NaSrBiI<sub>2</sub> (P4/nmm, tetragonal) by r2SCAN+rVV10, for its lowest face -> surface energy 0.18 J/m^2, workfunction ϕ 3.79 eV
KCu<sub>2</sub>S<sub>2</sub> (I4/mmm, tetragonal) by r2SCAN+rVV10, for its lowest face -> surface energy 0.47 J/m^2, workfunction ϕ 4.54 eV
SmThN<sub>2</sub>Br (P3m1, trigonal) by r2SCAN, for its lowest face -> surface energy 0.49 J/m^2
AcGaO (Cmcm) by r2SCAN+rVV10, for its lowest face -> surface energy 0.65 J/m^2, workfunction ϕ 2.30 eV